Simulation summary

| Compound | Symmetry | Method | Total magnetic moment per atom [Bohr magnetons per atom] | experimental value |
|---|---|---|---|---|
| DyFe₂O₆ | P3̄1m, #162 | PBEsol | 0.05 | - |
| CoPd₃ | P4/mmm, #123 | SOGGA | 0.72 | CoPd3 (phase not stated): saturation moment per atom = 0.84 μB |